formula & system & method & remark & result \\
\hline
a-HfO$_2$ with a surface OH coverage of 6.7 per nm² & reaction [C6H6N]* + Hf(NO3)4 → NO3* + [C6H6N]Hf(NO3)3 at a full inhibitor layer of aniline (bound by aniline + OH* → C6H6N* + H2O; 4.2 per nm²), supercell area of 1.19 nm² & r2SCAN+rVV10 & not checked against measurements; one patch of a glass that a learned potential made & reaction energy before product desorption, relative to the separated reactants -0.92 eV; reaction energy to the fully separated products, referenced to the separated reactants 0.78 eV \\
clean copper (111) surface & reaction Ru(C6H6)(chd) → C12H13Ru* + H* (by C-H scission; Ru(C6H6)(chd) = (benzene)(1,3-cyclohexadiene)ruthenium) at a full inhibitor layer of butanethiol (bound by BuSH → C4H9S* + ½ H2; 6.1 per nm²), 1.48 nm² surface unit cell, gas-phase pressure of 10 Pa & transition-state theory on r2SCAN+rVV10 & not checked against measurements; a surface atom is drawn up, over an unknown barrier; from a constrained structure, not a true saddle; the final products' energy is unknown; with estimated vibrations & base-10 logarithm of the per-site net rate in s⁻¹ at 150 °C, assuming no competing reactions -53.9; base-10 logarithm of the per-site net rate in s⁻¹ at 250 °C, assuming no competing reactions -43.8; base-10 logarithm of the per-site net rate in s⁻¹ at 350 °C, assuming no competing reactions -36.8 \\
clean tungsten (110) surface & reaction [C4H9S]* + WCl5 → Cl* + [C4H9S]WCl4 at a full inhibitor layer of butanethiol (bound by BuSH → C4H9S* + ½ H2; 6.1 per nm²), 1.48 nm² surface unit cell, gas-phase pressure of 10 Pa & transition-state theory on r2SCAN+rVV10 & not checked against measurements; a higher saddle may lie on the way; an inhibitor lifts off the surface, over an unknown barrier; from a constrained structure, not a true saddle; includes a rearrangement of the surface; the adsorbed precursor is ionized, so this holds only at about one per cell; the separated products may be too high; the top may be a constrained point on the way into the layer; with estimated vibrations & base-10 logarithm of the per-site net rate in s⁻¹ at 250 °C, assuming no competing reactions -15.0; base-10 logarithm of the per-site net rate in s⁻¹ at 400 °C, assuming no competing reactions -11.8; base-10 logarithm of the per-site net rate in s⁻¹ at 550 °C, assuming no competing reactions -9.7 \\
bare TiN(100) surface & bis(ethylcyclopentadienyl)ruthenium adsorbed on a full inhibitor layer of p-toluidine (bound by toluidine → C7H8N* + ½ H2; 5.6 per nm²), supercell area of 1.78 nm² & rev-vdW-DF2//r2SCAN+rVV10 & not checked against measurements & E$_{ads}$ of the molecule (negative = bound) -0.51 eV \\
OH-terminated disordered RuO$_2$ layer on Ru(0001) at 3.8 OH/nm², modelling native ruthenium oxide & reaction O-H* + Ru(acac)3 → O-Ru(acac)2* + Hacac (Ru(acac)3 = tris(acetylacetonato)ruthenium), supercell area of 1.57 nm² & rev-vdW-DF2//r2SCAN+rVV10 & r2SCAN+rVV10 missed its lab check on barriers; its electronic state is in doubt; one patch of a glass that a learned potential made & activation barrier relative to the adsorbed state 1.21 eV; energy of the transition state with respect to the separated reactants -0.20 eV \\
amorphous SiO2 with 4.1 OH per nm² & reaction O-[C4H12NSi]* + Mo(NMe2)4 → O-Mo(NMe2)3* + [C4H12NSi]NMe2 (Mo(NMe2)4 = tetrakis(dimethylamido)molybdenum) at a full inhibitor layer of bis(dimethylamino)dimethylsilane (bound by SiMe2(NMe2)2 + H* → SiC4H12N* + C2H7N; 2.1 per nm²), less one molecule per cell,, 1.45 nm² cell & HSE06-D3(BJ)//r2SCAN+rVV10 & not checked against measurements; an unconfirmed saddle; one patch of a glass that a learned potential made; the reference layer relaxed to a lower form; the slab has a lower form & energy of the transition state with respect to the separated reactants 1.44 eV; activation barrier relative to the adsorbed state 2.28 eV \\
amorphous Al2O3 with 7.2 OH per nm² & reaction O-[C10H23Si]* + MoO2Cl2 → O-MoOCl2(O[C10H23Si])* at a full inhibitor layer of (dimethylamino)dimethyl(octyl)silane (bound by SiMe2(nOct)(NMe2) + H* → SiC10H23* + C2H7N; 2.7 per nm²), 1.11 nm² cell & ωB97M-V//r2SCAN+rVV10 & not checked against measurements; an unconfirmed saddle; one patch of a glass that a learned potential made; the slab has a lower form & energy of the transition state with respect to the separated reactants 0.63 eV; activation barrier relative to the adsorbed state 1.28 eV \\
wurtzite CoO(0001) with 5.7 bridging OH per nm² (a model of cobalt's native oxide) & reaction MoO2Cl2 → MoO2Cl* + Cl* at a full inhibitor layer of aniline (bound by aniline + OH* → C6H6N* + H2O; 3.6 per nm²), 1.40 nm² cell, gas at 10 Pa & transition-state theory on r2SCAN+rVV10 & not checked against measurements; a higher saddle may lie on the way; from a constrained structure, not a true saddle; with estimated vibrations & log10 of the first-order pre-exponential factor for reaction of the adsorbed species in s⁻¹ at 400 °C 13.4; base-10 logarithm of the unimolecular rate constant from the adsorbed state in s⁻¹ at 400 °C 12.0 \\
clean ruthenium (0001) surface & reaction Ru(EtCp)2 → C14H17Ru* + H* (by C-H scission; Ru(EtCp)2 = bis(ethylcyclopentadienyl)ruthenium) at a full inhibitor layer of 1,3-diisopropylimidazol-2-ylidene (bound by IiPr → C9H15N2* + ½ H2; 1.9 per nm²), less one molecule per cell,, 1.57 nm² surface unit cell, gas-phase pressure of 10 Pa & transition-state theory on optB88-vdW//r2SCAN+rVV10 & not checked against measurements; assumes that the H is carried off; with estimated vibrations & base-10 logarithm of the per-site net rate in s⁻¹ at 150 °C, assuming no competing reactions 4.2; base-10 logarithm of the per-site net rate in s⁻¹ at 250 °C, assuming no competing reactions 4.1; base-10 logarithm of the per-site net rate in s⁻¹ at 350 °C, assuming no competing reactions 4.1 \\
clean molybdenum (110) surface & reaction Ru(EtCp)(dmpd) → C14H19Ru* + H* (by C-H scission; Ru(EtCp)(dmpd) = (2,4-dimethylpentadienyl)(ethylcyclopentadienyl)ruthenium), 1.12 nm² surface unit cell, gas-phase pressure of 10 Pa & transition-state theory on rev-vdW-DF2//r2SCAN+rVV10 & this method missed its lab check on sticking probabilities; a lower path may exist; assumes that the H is carried off; crowded by its periodic images; the adsorbed molecule has a nearly broken bond & base-10 logarithm of the per-site net rate in s⁻¹ at 150 °C, assuming no competing reactions 4.2; base-10 logarithm of the per-site net rate in s⁻¹ at 250 °C, assuming no competing reactions 4.1; base-10 logarithm of the per-site net rate in s⁻¹ at 350 °C, assuming no competing reactions 4.1; base-10 logarithm of the per-site net rate in s⁻¹ at 450 °C, assuming no competing reactions 4.1 \\